Calculated properties

Mo(CH2CHCHCH2)3 adsorbed on Mo(110) precovered with 1.7 CH2CHCHCH2 per nm², 1.75 nm² cell / RPBE//rev-vdW-DF2 (remark: the same calculation in rev-vdW-DF2 missed its lab check on clean surfaces; an adsorbed state may be short-lived) / ΔΔE_ads vs. clean surface (positive = weaker binding): 3.36 eV